Calculations on Pt3Zr2Si4 (Cmce) with DFT (r2SCAN) yield an avg. Bader vol. (Zr) of 14.2 Å^3, an avg. Bader vol. (Pt) of 20.9 Å^3 and an avg. Bader vol. (Si) of 12.4 Å^3.
Calculations on MnRu2 (Cm) with DFT (r2SCAN) yield an avg. Bader vol. (Mn) of 10.8 Å^3 and an avg. Bader vol. (Ru) of 14.8 Å^3.